DFT results

| crystal | symmetry | system | experiment | functional | remark | result |
|---|---|---|---|---|---|---|
| orthorhombic PdGe | - | - | - | GGA-PBEsol | - | D(E) averaged from about 0.2 eV below to about 0.2 eV above EF 0.237 states/eV per atom; Hill-averaged shear modulus GH 51.54 GPa; aggregate Young's modulus Y (VRH) 138.3 GPa; ν (Hill average) 0.341; polycrystalline longitudinal elastic wave velocity vl 4.771 km s⁻¹; speed of sound (shear waves, polycrystal) 2.342 km s⁻¹ |
| Cr3Pt4Cu | P4/mmm, no. 123 | - | - | PBEsol+SOC | not the ground state | D(E) averaged from about 0.2 eV below to about 0.2 eV above EF 0.912 states/eV per atom; maximum absolute site-resolved orbital moment m_orb 0.009 μ_B |
| NdAuAl | P-62m, no. 189 | constrained to the NdCuAl lattice | - | v2-sregTM | doubtful | D(E) averaged from about 0.2 eV below to about 0.2 eV above EF 0.772 states/eV per atom |
| bcc Ag | - | pressurized to 5 GPa | - | HSE | - | D(E) averaged from about 0.2 eV below to about 0.2 eV above EF 0.242 states/eV per atom; average Fermi velocity 16.06 10⁵ m/s |
| VPt3 | Pm-3m | at 6 GPa | VPt3 (phase not stated) at ambient pressure: ordered moment 1 μB (for V, 1.7 K, atomically ordered) | v2-sregTM | - | D(E) averaged from about 0.2 eV below to about 0.2 eV above EF 0.944 states/eV per atom; average Fermi velocity 2.760 10⁵ m/s; spin polarisation in the vicinity of the Fermi level 68.32 %; largest local spin magnetic moment μ_spin 1.426 μ_B |
| Mg2Cd3AgCu2 | C222, no. 21 | - | - | rSCAN | - | D(E) averaged from about 0.2 eV below to about 0.2 eV above EF 0.218 states/eV per atom |
| LaTa2Ge2 | I4/mmm | - | - | vdW-DF-cx | - | D(E) averaged from about 0.2 eV below to about 0.2 eV above EF 0.336 states/eV per atom |
| MoCo3Si5 | I-4m2, no. 119 | - | - | DFT-LDA | - | D(E) averaged from about 0.2 eV below to about 0.2 eV above EF 0.307 states/eV per atom |
| Ta2CrCu | P4/mmm, no. 123 | - | - | HSE | - | D(E) averaged from about 0.2 eV below to about 0.2 eV above EF 0.700 states/eV per atom; average Fermi velocity 3.531 10⁵ m/s; Hill-averaged shear modulus GH 52.60 GPa; aggregate Young's modulus Y (VRH) 145.5 GPa; elastic stiffness constant C11 328.1 GPa; elastic stiffness constant C12 160.4 GPa |
| Np | P4/nmm, no. 129 | - | - | PBEsol+SOC | - | D(E) averaged from about 0.2 eV below to about 0.2 eV above EF 2.417 states/eV per atom |
| VCu3 | Pm-3m, no. 221 | - | - | r²SCAN+rVV10 | - | D(E) averaged from about 0.2 eV below to about 0.2 eV above EF 0.530 states/eV per atom; average Fermi velocity 3.895 10⁵ m/s; spin polarisation in the vicinity of the Fermi level -9.28 %; largest local spin magnetic moment μ_spin 2.332 μ_B |
| Co2Pt | Cmcm, no. 63 | -2.4% axial strain in the [100] direction | - | r²SCAN+rVV10 | - | D(E) averaged from about 0.2 eV below to about 0.2 eV above EF 0.631 states/eV per atom; spin polarisation in the vicinity of the Fermi level -59.70 %; largest local spin magnetic moment μ_spin 2.010 μ_B; orbital part of the moment on the most strongly magnetic element 0.050 μ_B; strain energy 4.297 meV per atom; uniaxial stress σ (positive in tension) -4.763 GPa |
| ReV2S2Se4 | P3m1, no. 156 | - | - | r²SCAN+rVV10 | - | D(E) averaged from about 0.2 eV below to about 0.2 eV above EF 0.333 states/eV per atom; spin polarisation in the vicinity of the Fermi level -21.45 %; largest local spin magnetic moment μ_spin 1.075 μ_B |
| MgTaRh2 | Fm-3m, no. 225 | - | - | HSE | - | D(E) averaged from about 0.2 eV below to about 0.2 eV above EF 0.521 states/eV per atom; average Fermi velocity 4.495 10⁵ m/s |
| Mg2Ti4CN | P-3m1, no. 164 | constrained to the Mg2Zr4CN lattice | - | SCAN | - | D(E) averaged from about 0.2 eV below to about 0.2 eV above EF 0.809 states/eV per atom |
| Cu2Ge3 | P63/mmc, no. 194 | - | - | GGA-PBEsol | - | D(E) averaged from about 0.2 eV below to about 0.2 eV above EF 0.386 states/eV per atom |
| TaZrAl4 | F-43m | on the lattice of HfZrAl4 | - | r²SCAN | - | D(E) averaged from about 0.2 eV below to about 0.2 eV above EF 0.444 states/eV per atom |
| Ti2MnIr2PdAl2 | P-4m2, no. 115 | (001)-plane biaxial strain: +2.4% | - | WC | - | D(E) averaged from about 0.2 eV below to about 0.2 eV above EF 0.372 states/eV per atom |
| NbMoAuAl5 | Pmm2, no. 25 | - | - | WC | - | D(E) averaged from about 0.2 eV below to about 0.2 eV above EF 0.343 states/eV per atom |
| Mo2Al3 | I4/mmm, no. 139 | (001)-plane biaxial strain: -1.2% | - | OFR2 | - | D(E) averaged from about 0.2 eV below to about 0.2 eV above EF 0.541 states/eV per atom; strain energy 3.505 meV per atom; avg. in-plane stress (+ = tension) -2.920 GPa |
| Nb4CN3 | Cmmm | - | - | WC | - | D(E) averaged from about 0.2 eV below to about 0.2 eV above EF 0.398 states/eV per atom |
| Y3GaO | Pm-3m | - | - | WC | - | D(E) averaged from about 0.2 eV below to about 0.2 eV above EF 0.522 states/eV per atom |
| Ti3Sb | Pm-3n | - | - | GGA-PBEsol | - | D(E) averaged from about 0.2 eV below to about 0.2 eV above EF 1.646 states/eV per atom |
| V3CP | Cmcm, no. 63 | (001)-plane biaxial strain: +1% | - | EV93 | - | D(E) averaged from about 0.2 eV below to about 0.2 eV above EF 0.742 states/eV per atom |
| In5NSb4 | Cmmm | - | - | MS-PBEl | - | D(E) averaged from about 0.2 eV below to about 0.2 eV above EF 0.447 states/eV per atom |
| Pd5PbAs | P4/mmm, no. 123 | constrained to the Pd5PbP lattice | - | TM | - | D(E) averaged from about 0.2 eV below to about 0.2 eV above EF 0.418 states/eV per atom |
| Ti3Pd2PtGe2Si | Amm2 | - | - | HSE | - | D(E) averaged from about 0.2 eV below to about 0.2 eV above EF 0.271 states/eV per atom |
| γ''-NbNi3 | - | +2% axial strain in the [001] direction | - | GGA-PBEsol | - | D(E) averaged from about 0.2 eV below to about 0.2 eV above EF 0.414 states/eV per atom; average Fermi velocity 4.041 10⁵ m/s; strain energy 3.170 meV per atom; uniaxial stress σ (positive in tension) 4.499 GPa |
| AuIn2BiSe2 | I-4m2 | - | - | DFT-LDA | - | D(E) averaged from about 0.2 eV below to about 0.2 eV above EF 0.196 states/eV per atom |
| USn3 | Pm-3m | - | - | HSE | not the ground state | D(E) averaged from about 0.2 eV below to about 0.2 eV above EF 0.533 states/eV per atom |
| Cu3Al5 | C2/m, no. 12 | - | - | optB86b-vdW | - | D(E) averaged from about 0.2 eV below to about 0.2 eV above EF 0.323 states/eV per atom |
| Fe2Si | P-3m1, no. 164 | -1.6% axial strain in the [0001] direction | - | OFR2 | - | D(E) averaged from about 0.2 eV below to about 0.2 eV above EF 0.460 states/eV per atom; spin polarisation in the vicinity of the Fermi level 78.71 %; largest local spin magnetic moment μ_spin 2.563 μ_B |